Simulation summary

1. RbLaSe2 (P-3m1): mBJ direction-averaged hole mass m_h (harmonic mean) 0.956 m_0